Q: What does PBEsol give for rhombohedral HfTeH2 [R3m]?
A: The elastic stiffness coefficient c33 is 218.4 GPa, the elastic stiffness coefficient c44 is 43.70 GPa, the Voigt-Reuss-Hill Poisson ratio ν_VRH is 0.234, the longitudinal wave velocity of the polycrystalline aggregate is 4.412 km/s, the transverse elastic wave velocity in the polycrystal is 2.600 km/s and the Debye temperature from elastic constants is 360.3 K.

Q: What does PBEsol give for hexagonal Zr5NbC2N4 [P-6m2]?
A: The elastic stiffness coefficient c33 is 554.2 GPa, the elastic stiffness coefficient c44 is 123.3 GPa, the Voigt-Reuss-Hill Poisson ratio ν_VRH is 0.251, the longitudinal wave velocity of the polycrystalline aggregate is 7.971 km/s, the transverse elastic wave velocity in the polycrystal is 4.599 km/s and the Debye temperature from elastic constants is 666.9 K.

Task: estimate the B3LYP result for Ti2Hf5C7 [R3m].
Answer: elastic stiffness coefficient c33 207.7 GPa, elastic stiffness coefficient c44 59.17 GPa, Voigt-Reuss-Hill Poisson ratio ν_VRH 0.350, longitudinal wave velocity of the polycrystalline aggregate 5.256 km/s, transverse elastic wave velocity in the polycrystal 2.523 km/s and Debye temperature from elastic constants 339.9 K

Q: What does LDA give for trigonal SnIn4Te7 [P-3m1]?
A: The elastic stiffness coefficient c33 is 44.00 GPa, the elastic stiffness coefficient c44 is 12.63 GPa and the Voigt-Reuss-Hill Poisson ratio ν_VRH is 0.335.

Task: estimate the PBEsol result for tetragonal YFe2Ga2C [P4/mmm].
Answer: elastic stiffness coefficient c33 253.2 GPa, elastic stiffness coefficient c44 106.7 GPa, Voigt-Reuss-Hill Poisson ratio ν_VRH 0.223, longitudinal wave velocity of the polycrystalline aggregate 6.632 km/s, transverse elastic wave velocity in the polycrystal 3.960 km/s and Debye temperature from elastic constants 552.3 K

Task: estimate the PBEsol result for tetragonal Hf3Ru2Ni [P4/mmm].
Answer: elastic stiffness coefficient c33 271.6 GPa, elastic stiffness coefficient c44 73.97 GPa, Voigt-Reuss-Hill Poisson ratio ν_VRH 0.322, longitudinal wave velocity of the polycrystalline aggregate 4.674 km/s, transverse elastic wave velocity in the polycrystal 2.396 km/s and Debye temperature from elastic constants 315.8 K

Task: estimate the PBEsol result for trigonal Nb4Ti3Mo2 [P-3m1].
Answer: elastic stiffness coefficient c33 217.9 GPa, elastic stiffness coefficient c44 47.04 GPa, Voigt-Reuss-Hill Poisson ratio ν_VRH 0.396, longitudinal wave velocity of the polycrystalline aggregate 5.361 km/s, transverse elastic wave velocity in the polycrystal 2.224 km/s and Debye temperature from elastic constants 294.1 K

Q: What does rVV10 give for trigonal ZrSnTe4 [P3m1]?
A: The elastic stiffness coefficient c33 is 30.99 GPa, the elastic stiffness coefficient c44 is 3.76 GPa and the Voigt-Reuss-Hill Poisson ratio ν_VRH is 0.362.

Q: What does HSE06 give for tetragonal Ta8Ge3C [P422]?
A: The elastic stiffness coefficient c33 is 308.9 GPa, the elastic stiffness coefficient c44 is 113.0 GPa, the Voigt-Reuss-Hill Poisson ratio ν_VRH is 0.296, the longitudinal wave velocity of the polycrystalline aggregate is 5.036 km/s, the transverse elastic wave velocity in the polycrystal is 2.710 km/s and the Debye temperature from elastic constants is 359.2 K.

Q: What does PBEsol give for tetragonal TiNiSb [P4/nmm]?
A: The elastic stiffness coefficient c33 is 238.2 GPa, the elastic stiffness coefficient c44 is 34.90 GPa, the Voigt-Reuss-Hill Poisson ratio ν_VRH is 0.352, the longitudinal wave velocity of the polycrystalline aggregate is 5.027 km/s, the transverse elastic wave velocity in the polycrystal is 2.399 km/s and the Debye temperature from elastic constants is 317.4 K.

Task: estimate the HSE06 result for MoGe2C3 [P3m1].
Answer: elastic stiffness coefficient c33 445.5 GPa, elastic stiffness coefficient c44 97.72 GPa, Voigt-Reuss-Hill Poisson ratio ν_VRH 0.255, longitudinal wave velocity of the polycrystalline aggregate 7.644 km/s, transverse elastic wave velocity in the polycrystal 4.382 km/s and Debye temperature from elastic constants 630.1 K

Q: What does PBEsol give for tetragonal KCaAs [P4/nmm]?
A: The elastic stiffness coefficient c33 is 39.13 GPa, the elastic stiffness coefficient c44 is 6.35 GPa, the Voigt-Reuss-Hill Poisson ratio ν_VRH is 0.298, the longitudinal wave velocity of the polycrystalline aggregate is 3.823 km/s, the transverse elastic wave velocity in the polycrystal is 2.051 km/s and the Debye temperature from elastic constants is 214.0 K.

Task: estimate the PBEsol result for trigonal Hf3TiBi2P2 [P3m1].
Answer: elastic stiffness coefficient c33 193.8 GPa, elastic stiffness coefficient c44 109.2 GPa, Voigt-Reuss-Hill Poisson ratio ν_VRH 0.260, longitudinal wave velocity of the polycrystalline aggregate 4.382 km/s, transverse elastic wave velocity in the polycrystal 2.495 km/s and Debye temperature from elastic constants 303.6 K

Task: estimate the PBEsol result for hexagonal Zr3RuPd2Al3 [P-62m].
Answer: elastic stiffness coefficient c33 198.6 GPa, elastic stiffness coefficient c44 57.15 GPa, Voigt-Reuss-Hill Poisson ratio ν_VRH 0.402, longitudinal wave velocity of the polycrystalline aggregate 5.137 km/s, transverse elastic wave velocity in the polycrystal 2.084 km/s and Debye temperature from elastic constants 271.7 K

Task: estimate the PBEsol result for Zr3MoRh2 [P4/mmm].
Answer: elastic stiffness coefficient c33 278.2 GPa, elastic stiffness coefficient c44 43.30 GPa, isotropically averaged Drude plasma energy 4.347 eV, in-plane Drude plasma frequency 4.492 eV, ħω_p,c 4.042 eV and orientationally averaged ρλ figure of merit 11.90 10⁻¹⁶ Ω m²

Task: estimate the HSE06 result for tetragonal YPdAgGe2 [I-4m2].
Answer: elastic stiffness coefficient c33 172.5 GPa, elastic stiffness coefficient c44 46.45 GPa, Voigt-Reuss-Hill Poisson ratio ν_VRH 0.325, longitudinal wave velocity of the polycrystalline aggregate 4.576 km/s, transverse elastic wave velocity in the polycrystal 2.328 km/s and Debye temperature from elastic constants 292.1 K